DFT results

DFT (r2SCAN) run on amorphous InGaZnO4 (cooled at 270 K/ps), In atom (bonded to 5 O; 2.82 Å from the defect) at interstitial H (charge -1; as H on metal; nearest metals In at 1.8 Å, Zn at 2.1 Å, In at 2.8 Å, Ga at 3.1 Å and Zn at 3.3 Å) (remark: such values missed their lab check, which had only other elements; a learned potential made the glass; usually not the lowest form at this charge; includes a lasting rearrangement of the glass) finished: ¹¹⁵In C_Q = -146 MHz, ηQ = 0.29
r²SCAN+rVV10 run on layered hexagonal Al₀.₆₇Sc₀.₃₃N (layers constrained to be planar) co-doped with 8.33% Be on the cation sublattice and 8.33% O on the anion sublattice, stress-free, one quasi-random Al28Sc16Be4N44O4 cell finished: ECN of N = 4.3, mean bond length at N sites = 1.983 Å, ECN of O = 3.0, mean bond length at O sites = 1.925 Å
PBEsol ΔSCF on r²SCAN+rVV10 geometries run on amorphous SiO2 with 4.1 OH per nm², C atom (in a molecule with no bond to the surface; bonded to 3 H and Hf; C-Hf 2.27 Å) of intact adsorbed HfCp2Me2, coverage 0.69 per nm² (remark: its lab check passed, but had no case like this; one small patch, and a learned potential made the glass; the surface is metastable, as it has a lower form) finished: carbon 1s ionisation energy referred to the adsorbate-free surface's vacuum level after calibration against a single measured line = 288.69 eV
rev-vdW-DF2 run on CH₃O on the (111) surface of platinum (remark: this method missed its lab check) finished: formation energy w.r.t. CH₄(g) + H₂O(g) + H₂(g) = 1.56 eV
r²SCAN+rVV10 run on wurtzite-structure Al₀.₇₅Sc₀.₂₅N with 6.25% cation-site occupancy by silicon and 2.08% charge-compensating metal-site vacancies, (0001) film at -3% biaxial strain, one quasi-random Al32Sc12Si3N48 cell finished: cell volume normalized per cation site = 21.56 Å3, c-to-a ratio = 1.646, internal parameter u averaged over the cell = 0.3810, σin-plane, mean (+ tensile, − compressive) = -11.8 GPa
PBEsol on rescaled r²SCAN geometries run on Cu (space group Fm-3m), Ag-F pair (Ag on Cu's site and F on Cu's site), 108-site supercell (remark: the same calculation in r2SCAN missed its lab check on indium's pairs in Cu and Ag) finished: Eb of the most stable configuration found (Eb > 0 for attraction) = 0.159 eV
RPBE//rev-vdW-DF2 run on reaction NH* → H* + N* on Ni/Si-terminated NiSi(010) (axes b < a < c) (remark: not checked against measurements) finished: reaction energy for separately adsorbed reactants and products = 0.25 eV
r²SCAN+rVV10 run on monoclinic P21/c Hf₀.₅Zr₀.₅O₂ co-doped with Sc (3.12%) and Ta (3.12%) on the cation sublattice, stress-free, one quasi-random Hf15Zr15ScTaO64 cell finished: one third of the trace of the static dielectric tensor at fixed strain = 18.7, smallest principal component of the clamped static dielectric tensor = 15.3, intermediate principal value of the clamped static dielectric tensor = 19.6, greatest principal value of the static relative permittivity tensor at zero strain change = 21.3
rev-vdW-DF2 run on the reaction cyclo[C(C)CCHC(CC)CHCH]* → CCHC(CC)CHCHCC* on Ru(0001) precovered with 9.8 O per nm², 1.02 nm² cell (remark: this method missed its lab check on clean surfaces' barriers; the layer rearranges into a higher form than its reference, and a lower one may exist; an adsorbed state may be short-lived) finished: reverse activation barrier from the adsorbed product = 0.84 eV
r²SCAN+rVV10 run on AlN(10-10), with one NH2 on each top Al and one H on each top N, after adsorbing 1.1 HF per nm², 0.93 nm² cell finished: pre-modification mean Bader charge of surface Al that becomes bonded to 1 added F = 2.51 e, avg. Bader partial charge, surface Al carrying 1 added F, after modification = 2.53 e, initial mean bond distance to back-bonded N neighbours, intact bonds, for surface Al that takes up 1 added F = 1.898 Å, average length of the unbroken Al–N back bonds after surface modification, for surface Al atoms with 1 added F attached = 1.876 Å
r²SCAN+rVV10 run on SiMe3(NHSiMe3) adsorbed on Si0.5Ge0.5(100)-(2×1), with one H on each dimer atom, coverage 0.82 per nm², intact (remark: not checked against measurements; one random arrangement of the alloy) finished: adsorption energy (negative if bound) = -0.50 eV
DD-RSH-CAM run on ferroelectric LiTaO₃, Ni interstitial defect (Niᵢ) (remark: a lower state may be missing; this method missed its lab check on levels) finished: full width at half maximum of the emission band at 300 K for electron capture at charge +3 = 0.73 eV
RPBE//rev-vdW-DF2 run on H-transfer step from adsorbed CH₃N(CH₃)CH₂CN(CH₃)CH₃ to the Co(0001) surface, CH₃N(CH₃)CH₂CN(CH₃)CH₃* → CH₃N(CH₂)CH₂CN(CH₃)CH₃* + H* (remark: not checked against measurements) finished: reaction energy for separately adsorbed reactants and products = 0.22 eV
PBE0-D3(BJ)//ωB97X-D3(BJ) run on dissociative electron ionisation of an isolated RhClBr₂ molecule into RhBr₂⁺, atomic chlorine and 2 outgoing electrons (remark: not checked against measurements; a ground state's spin is unsure) finished: 0 K thermochemical threshold energy = 11.68 eV
rev-vdW-DF2 run on CoCp(CO)2 adsorbed on bare TiN(100), coverage 0.86 per nm², intact (remark: partly dissociated, with a bond stretched by over 18%) finished: shortest bond from adsorbate Co to surface N = 1.93 Å
harmonic transition-state theory on optB88-vdW//rev-vdW-DF2 run on the reaction CH3C(CH3)N* + O* → CH3C(CH2)N* + OH* on Mo(110) (remark: the same calculation in rev-vdW-DF2 missed its lab check on barriers) finished: base-10 logarithm of the per-site forward rate constant in s⁻¹ at 200 °C and unit coverages = -0.8, base-10 logarithm of the per-site forward rate constant in s⁻¹ at 300 °C and unit coverages = 1.5, base-10 logarithm of the per-site forward rate constant in s⁻¹ at 400 °C and unit coverages = 3.2, base-10 logarithm of the per-site reverse rate constant in s⁻¹ at 300 °C and unit coverages = 6.7
HISS run on oxygen vacancy in amorphous indium–gallium oxide (In:Ga atomic ratio 1:2) (remark: a learned potential made the glass; not checked against measurements) finished: sample-to-sample standard deviation of the ε(+2/0) charge transition level, each charge state at its most stable site = 0.16 eV
rev-vdW-DF2//r²SCAN+rVV10 run on amorphous Si3N4 with 4.3 NH2 and 4.3 NH per nm², inhibitor layer of imidazole (bound by imidazole → C3H3N2* + H*, opening a bond of the surface), 1.16 nm² cell (remark: r2SCAN+rVV10 missed its lab check on layers' densities and losses; one more molecule would fit; one patch of a glass that a learned potential made; sensitive to the site; the slab has a lower form; this layer may not form) finished: saturation coverage, until sites run out or further molecules gain over 0.7 eV less than the first = 1.7 molecules per nm²
hybrid DFT (HSE06) run on GaN, Ge-vacancy pair (Ge_Ga–V_Ga), charge +1, spin 3/2, about C1 symmetry, nucleus: Ga with 4 N at 1.93 to 1.94 Å, 3.89 Å from the atom with the most spin, mean of 3 alike (remark: the ground state is unsure) finished: ⁶⁹Ga quadrupole coupling constant = 11.2 MHz, quadrupolar asymmetry parameter ηQ = 0.35, integrated spin magnetization in the atom's Voronoi volume = -0.004 electrons, net s-electron spin within the atom's projector augmented-wave sphere = -0.006 electrons, p-projected spin magnetization within the atom's PAW sphere = -0.011 electrons, atomic d spin population ρd (PAW sphere) = 0.009 electrons
PBEsol on r²SCAN+rVV10 geometries run on free-standing (011) slab of polar orthorhombic (Pca21) HfO₂ with 8 cation layers, polar axis c, with 1 HF taken up on each face per 37 Å² cell (remark: not checked against measurements) finished: bulk energy difference ΔE, parent phase minus monoclinic (P21/c) phase = 60.0 meV per cation
CCSD(T)//ωB97X-D3(BJ) run on gas-phase dissociation BH2(vinyl) → BH2 + C2H3 (remark: not checked against measurements) finished: D_0 = 4.98 eV
B3LYP-D4/C-PCM with 12 explicit outer waters run on MnF₃(OH)(H₂O)₂²⁻ (aq), octahedral, sextet finished: mean Mn–F bond distance = 2.124 Å, mean Mn–O(hydroxido) bond length = 2.120 Å, d_avg(Mn–OH₂) = 2.400 Å, number of H-bonds donated by the solute to the outer waters = 4, number of H-bonds accepted from outer-shell waters = 11
DFT (LDA) run on Ti-doped polar orthorhombic ZrO₂ (Pca2₁) with Ti on 6.25% of cation sites, (001) film at +2% biaxial strain, one quasi-random Zr30Ti2O64 cell, uniform polarization reversal with oxygen crossing the cation planes, through Pbcm (remark: the same calculation in r2SCAN+rVV10 missed its lab check; real films switch at far lower fields) finished: intrinsic coercive field for forward switching, from the steepest slope of the energy path = 13.1 MV/cm, intrinsic Ec from the steepest slope of the path (backward) = 13.0 MV/cm
hybrid DFT (HSE06) run on an O vacancy in amorphous In-Ga-Zn oxide (In:Ga:Zn = 4:1:1), mean over sites (remark: a learned potential made the glass; not checked against measurements) finished: lowest single-hop vacancy migration barrier, charge +2 = 0.58 eV
CCSD(T)//PBE0-D3(BJ) run on gas-phase reaction Pt(MeCp)Me3 + H2 → Pt(MeCp)HMe2 + CH4 (remark: not checked against measurements; oxidative addition wasn't searched) finished: enthalpy of activation at 298 K (one step, relative to separated reactants) = 186.2 kJ mol⁻¹
HSE06 on r²SCAN+rVV10 geometries run on Ce-doped polar orthorhombic Hf₀.₂₅Zr₀.₇₅O₂ (Pca2₁) with Ce on 6.25% of cation sites, stress-free, one quasi-random Zr23Hf7Ce2O64 cell, uniform polarization reversal with the polar and spacer layers swapping roles (remark: not checked against measurements; the band's highest image may be no saddle; may be too low, as this method's own top may lie elsewhere; another path to the same state is lower) finished: ferroelectric switching barrier = 33.1 meV per formula unit
transition-state theory with Eckart tunneling on r²SCAN-D4//ωB97X-D3(BJ) run on gas-phase reaction WCl₅ + N₂H₄ → W(NH₂NH)Cl₄ + HCl (remark: the same calculation in ωB97M-V missed its lab check on rates; a lower saddle may exist; a far lower saddle may exist; overstated, as the saddle lies below the reactants; strong spin-orbit coupling is left out) finished: common logarithm of the high-pressure limiting rate coefficient in cm³ molecule⁻¹ s⁻¹ at 100 °C = -10.6, common logarithm of the high-pressure limiting rate coefficient in cm³ molecule⁻¹ s⁻¹ at 200 °C = -11.6, common logarithm of the high-pressure limiting rate coefficient in cm³ molecule⁻¹ s⁻¹ at 300 °C = -12.3, common logarithm of the high-pressure limiting rate coefficient in cm³ molecule⁻¹ s⁻¹ at 400 °C = -12.7
B2GP-PLYP-D3(BJ)//ωB97X-D3(BJ) run on gaseous NbF2Cl2, name: dichlorodifluoroniobium (remark: not checked against measurements; a ground state's spin is unsure) finished: EA_ad = 1.89 eV, vertical photodetachment energy of the anion = 2.49 eV
DFT-PBEsol run on CaSi (space group #63), single Ca self-diffusion hop by the vacancy mechanism, 3.55 Å jump with fractional vector 0, 0.28, -0.5 (remark: not checked against measurements) finished: energy barrier Eb = 1.18 eV
PBEsol ΔSCF on r²SCAN+rVV10 geometries run on hydroxylated w-ZnO(0001) with a bridging OH coverage of 5.6 nm⁻², surface Zn atom (bonded to 3 O, and to N of the adsorbate; 0.7 Å below the adsorbate-free surface's top heavy atom) beside the adsorbed product of the step O-H* + Zr(NMe2)4 → O-Zr(NMe2)3* + HNMe2, coverage 0.92 per nm² (remark: its lab check passed, but had no case like this; the slab has an unscreened polarization field; the slab's own field lowers the top's lines by roughly 0.2 eV against the substrate's; the product may have lower forms) finished: EB(Zn 2p3/2) − EB(substrate Zn 2p3/2) = -0.10 eV
G0W0@r²SCAN + r²SCAN relaxation energies run on diamond cubic Si (space group Fd-3m), Ni on Si's site (remark: less sure for a partly filled d or f shell; not converged with the cell's size; not checked against measurements) finished: (-1/0) acceptor level above the valence band = 0.79 eV; vs experimental value: Si (Fd-3m): defect level above the valence band = 0.22 eV (for Ni, acceptor, defect configuration uncertain, Hall effect or DLTS)
r²SCAN-D4//ωB97X-D3(BJ) run on the gas-phase dissociation HOI → OH + I (remark: not checked against measurements) finished: D_0 = 1.94 eV